Q: What does r²SCAN give for monoclinic BaPd3Si5 [Cm]?
A: The magnetization M is 0.0 μB per atom.

Q: What does r²SCAN give for triclinic OsSb2O6 [P-1]?
A: The magnetization M is 0.0 μB per atom.

Q: What does r²SCAN give for Ti2NbAl2 [P21/m]?
A: The magnetization M is 0.0 μB per atom.

Task: estimate the r2SCAN+rVV10 result for CoBTe3 [P-3] (remark: the magnetic order is undecided).
Answer: magnetization M 0.2 μB per atom

Q: What does r²SCAN give for triclinic NbAuSn2 [P1]?
A: The magnetization M is 0.0 μB per atom.

Task: estimate the r2SCAN+rVV10 result for monoclinic CaMnHf2Se6 [C2/m].
Answer: magnetization M 0.0 μB per atom

Task: estimate the r²SCAN result for triclinic Sr11Ru10O33 [P-1].
Answer: magnetization M 0.0 μB per atom

Task: estimate the r2SCAN+rVV10 result for orthorhombic SrInAlO4 [P2_12_12_1].
Answer: magnetization M 0.0 μB per atom